DFT results

formula; functional; remark; activation energy (Ea) relative to the adsorbed reactant state [eV]
the reaction CH3CH2CH2C* → CH3CH2CHC* + H* on Si-terminated C54-TiSi2(111); rev-vdW-DF2; this method missed its lab check; 0.68
reaction W(CH3NCH2)(N(CH3)2)* → W(N(CH3)2)* + CH3NCH2* on W(110); optB88-vdW//rev-vdW-DF2; the same calculation in rev-vdW-DF2 missed its lab check; 1.13